Compound; Space group; System; Method; Remark; Result
Ti2N; P42/mnm; anti-rutile-type structure, in shear on (010) along [001], other stresses relaxed; DFT (r2SCAN); -; minimum phonon frequency over q-points commensurate with a small supercell at a shear strain of 17.5% (excluding acoustic modes at Γ, imaginary given as negative) 2.72 THz
bare Ni(111); -; reaction NH3 → NH2* + H* (dissociative adsorption), 0.83 nm² cell; r²SCAN+rVV10; -; "TS bond length of the H–N bond that is cleaved 1.49 Å; lower bound on the TS imaginary frequency 1149 cm⁻¹"
bare NiSi(010), in the setting Pnma, whose b is the shortest axis; -; "surface Si atom (bonded to 4 Ni and Si, and to C of the adsorbate; 0.1 Å above the adsorbate-free surface's top heavy atom; one of 2 alike) beside intact adsorbed CpH, coverage 0.89 per nm²"; RPBE ΔSCF on r²SCAN+rVV10 geometries; "its lab check passed, but had no case like this; the thin slab distorts; the surface is metastable, as it has a lower form"; "Si 2p3/2 core-level binding energy (CLBE, Fermi-level reference, aligned to one measured peak) 99.36 eV; Si 2p3/2 BE shift from the substrate signal -0.32 eV"
monoclinic Ga2O3; -; silicon replacing gallium next to beryllium replacing gallium, charge +1, spin 1/2, on the Ga site with 4 O at a mean 1.84 Å and the Ga site with 4 O at a mean 1.84 Å, about Cs symmetry, nucleus: Ga with 6 O at 1.90 to 2.06 Å, 2.06 Å from the atom with the most spin, mean of 2 alike; PBEsol on HSE06 geometries; -; "⁶⁹Ga quadrupole coupling constant -16.2 MHz; net spin within the atom's Voronoi cell -0.005 electrons"
Co segregated to the coincidence interface between Rh(111) and TiN(001); -; most open Rh site substituted (one solute per 1.00 nm²), 16:11 commensurate cells, misorientation 4.3°, TiN strains 2.4% and -0.8%; DFT (r2SCAN); "not checked against measurements; an idealized interface, with no sites tried inside the TiN"; ΔE_seg (bulk Rh substitutional reference, negative = exothermic segregation) 0.03 eV
Si(111)–H (one H per top Si atom) modified by 6.9 nm⁻² of added H; -; recoil ejection of H from the surface, 1.15 nm² slab at 0 K, outermost H launched along the outward normal, 1 bond to substrate Si; r²SCAN molecular dynamics; "this method missed its lab check on differences between elements' cohesive energies; from the kinematics of one elastic head-on hit from behind, so not a sputtering threshold"; "minimum He projectile energy E_min for the threshold recoil 6.43 eV; minimum Ne projectile energy E_min for the threshold recoil 22.8 eV; minimum Ar projectile energy E_min for the threshold recoil 43.0 eV; minimum Kr projectile energy E_min for the threshold recoil 88.0 eV; minimum Xe projectile energy E_min for the threshold recoil 137 eV; electron beam energy at the knock-on threshold 1.90 keV"
the reaction WO(C2H5)Cl3* + H* → WOCl3* + C2H6* on W(110); -; -; rev-vdW-DF2; "this method missed its lab check; a lower path, on which other bonds change too, may exist; the barrier may be far too high, as the path may not begin at the reactant's lowest pose"; reaction barrier referenced to the separately adsorbed reactants 1.32 eV
a-InZnO (In:Zn = 1:1); -; "O atom (bonded to 3 In and 1 Zn; 2.71 Å from the defect) at an O vacancy with one H 4.2 Å away (charge +1; as H on metal; the missing O was bonded to 3 In and 1 Zn; the metals nearest to the vacant site are In at 2.0 Å, In at 2.3 Å, In at 2.5 Å, Zn at 2.6 Å and Zn at 2.6 Å)"; LAK on r²SCAN geometries; "such values missed their lab check; a learned potential made the glass"; oxygen-17 quadrupolar coupling C_Q 3.00 MHz
polar orthorhombic (Pca21) Hf0.5Zr0.5O2 with Ho on 12.5% of the cation sites and compensating vacancies on 3.12% of the O sites; -; 0 GPa, Hf14Zr14Ho4O62 quasirandom supercell, single configuration, single domain, 1-axis on the long axis, 3-axis on the polarization vector as defined from cubic fluorite; r²SCAN+rVV10; not checked against measurements; "C44 74 GPa; C55 63 GPa; C66 100 GPa"
attack of H2O2 on the oxidized molybdenum nitride surface model MoO2(OH)-NHMoO2OH in water that cleaves Mo–N and leaves O–O intact; -; extra explicit waters: 3, etchant: 1 M, path: new group binds to the metal first; ωB97M-V/C-PCM//B3LYP-D4; "this method missed its lab check; the metal has fewer neighbors than in many solids, so may react far more easily than its film; the metal may hold too few waters; ωB97M-V's barriers on metals are below measured ones; forms with a further bridge, which can be much lower, were left out"; "free energy of activation ΔG_act (25 °C, max. rise from reactants or any prior minimum) 34.8 kJ/mol; log10 of the Eyring rate constant per bond (s⁻¹) at 25 °C and 1 M etchant 6.7"
germanium (100)-(2×1) surface with one SH group and one hydrogen atom per dimer and the groups lined up on one side of the row; -; "band of the Mo-Cl stretch of Cl bonded to Mo (mixed with the skeletal bend at Mo bonded to Cl, two O and S; one mode per cell) at the reacting site after the step S-H* + MoO2Cl2 → S-MoO2Cl* + HCl, 1.3 nm² supercell"; rev-vdW-DF2; the product may have lower forms; average length of the stretching bonds 2.286 Å
(CH3)2NNH2(a) → N(CH3)2(a) + NH2(a) on chlorine-precovered molybdenum (110) at 8.0 Cl nm⁻²; -; 1.12 nm² surface supercell; harmonic transition-state theory on optB88-vdW//rev-vdW-DF2; "the same calculation in rev-vdW-DF2 missed its lab check on clean surfaces' barriers; the barrier may be too high, as the path starts above the reactants' lowest state; the layer rearranges into a higher form than its reference, and a lower one may exist; may be too fast, as any rise to the separated fragments isn't counted"; log10 of the reactive sticking probability at 300 °C, assuming no blocking by the layer -8.2